Computed values

Crystal & Space group & System & Functional & Remark & Result \\
\hline
LaAgSb$_{2}$ & P4/nmm & - & vdW-DF2 & doubtful & DOS within ~0.4 eV of E$_{F}$ 0.270 states/eV per atom \\
TiTaNb$_{2}$C$_{4}$ & P4mm & - & r²SCAN+rVV10+SOC & - & DOS within ~0.4 eV of E$_{F}$ 0.319 states/eV per atom \\
Sr2ZrRuO6 & I4/m & - & vdW-DF & - & DOS within ~0.4 eV of E$_{F}$ 0.289 states/eV per atom; near-E$_{F}$ spin polarization -66.25 %; maximum spin magnetic moment on a single atom 1.349 μ_B \\
Nb$_{2}$Ti$_{2}$CN$_{3}$ & Cmmm & neutral N vacancy (next to 2 Nb and 4 Ti), simulation box of 32 atoms & PBEsol & - & DOS within ~0.4 eV of E$_{F}$ 0.372 states/eV per atom \\